Computed values

## hexagonal MoWTe₄ (space group P-6m2, no. 187)
HSE06+D3 results
volume: 23.0 Å³/atom

## monoclinic LaSrBr₅ (space group Cc, no. 9)
r²SCAN results
volume: 32.0 Å³/atom

## hexagonal NbBiS₂ (space group P-6m2, no. 187)
r2SCAN+rVV10 results
volume: 21.6 Å³/atom

## monoclinic AlBrCl₄ (space group P2/c, no. 13)
rev-vdW-DF2 results
volume: 25.9 Å³/atom

## cubic RuScLiGe (space group F-43m, no. 216)
r²SCAN results
volume: 14.9 Å³/atom

## Na4SrBi2 (space group R-3m)
r2SCAN+rVV10 results
volume: 31.0 Å³/atom

## Li4HfTiN4 (space group P2/m)
r²SCAN results
volume: 9.3 Å³/atom

## monoclinic AgC₄N₃ (silver tricyanomethanide) (space group P2₁/m, no. 11)
r2SCAN+D4 results
volume: 15.3 Å³/atom

## BaAg2GaAs (space group I4mm)
r2SCAN+rVV10 results
volume: 22.7 Å³/atom

## hexagonal Au₂Ra (space group P6/mmm, no. 191)
r²SCAN results
volume: 30.1 Å³/atom

## rhombohedral FeMnNi₂O₆ (space group R3, no. 146)
r2SCAN+U results
volume: 9.6 Å³/atom

## rhombohedral ThB₂C (space group R-3m, no. 166)
r2SCAN+rVV10 results
volume: 12.3 Å³/atom

## Na3Li(SO4)2 (space group P-3m1)
r2SCAN+rVV10 results
volume: 11.0 Å³/atom

## tetragonal ThYLa₆ (space group P4/mmm, no. 123)
r²SCAN results
volume: 35.9 Å³/atom

## orthorhombic Th₂KSe₆ (space group Immm, no. 71)
r2SCAN+rVV10 results
volume: 28.4 Å³/atom

## cubic sodium bismuthide
r2SCAN+rVV10 results
volume: 27.1 Å³/atom

## tetragonal Zr₃LiN₄ (space group I4/mmm, no. 139)
r²SCAN results
volume: 11.5 Å³/atom

## orthorhombic InLi₄NaO₄ (space group Pmmn, no. 59)
r2SCAN+rVV10 results
volume: 11.7 Å³/atom

## antiperovskite InSc₃C (space group Pm-3m, no. 221)
r²SCAN results
volume: 18.8 Å³/atom

## orthorhombic RhTaGe (space group Pnma, no. 62)
r²SCAN results
volume: 15.2 Å³/atom

## CaLaBe4Si4 (space group P4/mmm)
r²SCAN results
volume: 15.6 Å³/atom

## orthorhombic Mn₂ThB₆ (space group Immm, no. 71)
r²SCAN results
volume: 9.5 Å³/atom

## tetragonal Mo₂Ta (space group I4/mmm, no. 139)
r²SCAN results
volume: 16.3 Å³/atom

## NbCu2Ga5 (space group I4/mmm)
r²SCAN results
volume: 14.6 Å³/atom

## rhombohedral Pt₂MgLi₃Ge₂ (space group R3m, no. 160)
PBEsol results
volume: 14.1 Å³/atom

## HfSnO4 (space group P21212)
HSE06 results
volume: 12.0 Å³/atom

## V3CP (space group Cmcm)
r²SCAN results
volume: 11.2 Å³/atom

## monoclinic CaBrO₄Cl (space group C2, no. 5)
r²SCAN results
volume: 17.0 Å³/atom

## trigonal Ba₂H₃I (space group P-3m1, no. 164)
r2SCAN+rVV10 results
volume: 23.2 Å³/atom

## orthorhombic Ni₄CeSi (space group Cmmm, no. 65)
r²SCAN results
volume: 13.5 Å³/atom

## La2GaI2 (space group P-3m1)
r2SCAN+rVV10 results
volume: 37.0 Å³/atom

## trigonal Be₂KH₂F₃ (space group P31m, no. 157)
r2SCAN+rVV10 results
volume: 11.8 Å³/atom